Calculated properties

Ra2LuTaO6 in Fm-3m, no. 225 | DFT (r2SCAN) | energy given off on taking up solid Si 0.61 eV per Si atom | mass that the first step takes up as Si 5.7 %
CaNi2P2 in I4/mmm, no. 139 | DFT (r2SCAN) | computed band gap 0.00 eV